Simulation summary

ordered Sn₀.₅Ge₀.₅O (space group Pc, no. 7) / r2SCAN+rVV10 / mean bond length at the Ge site for 3-fold coordination: 1.915 Å / mean bond length at the Sn site for 3-fold coordination: 2.136 Å
LaSi₄Ge (space group Cm, no. 8) / DFT-r2SCAN / mean bond length at the Ge site for 3-fold coordination: 2.511 Å / mean bond length at the Si site for 3-fold coordination: 2.520 Å
ordered Sn₀.₇₅Ge₀.₂₅Se (space group Cm, no. 8) / r2SCAN+rVV10 / mean bond length at the Ge site for 3-fold coordination: 2.587 Å / mean bond length at the Sn site for 3-fold coordination: 2.741 Å